compound, system, functional, remark, isotropic component of the aluminum-27 hyperfine interaction [MHz], ²⁷Al dipolar hyperfine coupling b (A_∥ = a_iso + 2b) [MHz]
AlN, "Au-on-Al substitution, charge +2, spin 1, about C3v symmetry, nucleus: Al with 4 N at 1.86 to 1.92 Å, 1.92 Å from the atom with the most spin, mean of 3 alike", DD-PBE0 on HSE06 geometries, the isotropic part lacks core polarization, -6.47, 0.23